Computed values

Formula & Case & Method & Remark & ⁷¹Ga NMR quadrupolar coupling parameter C_Q [MHz] & Quadrupolar asymmetry parameter η$_{Q}$ \\
\hline
amorphous phase of InGaZnO$_{4}$ (270 K/ps quench) & Ga atom (neighbours O at 1.78, 1.84, 1.92 and 1.93 Å; nearest metal Ga at 2.73 Å; 2.01 Å from the defect) at an O vacancy (charge +2; the missing O was bonded to 1 Ga and 2 Zn; nearest metals Ga at 2.0 Å, Ga at 3.0 Å, Zn at 3.0 Å, Zn at 3.0 Å and Ga at 3.1 Å) & HSE06 on r2SCAN geometries & such values missed their lab check; a learned potential made the glass; includes a lasting rearrangement of the glass & 28.5 & 0.69 \\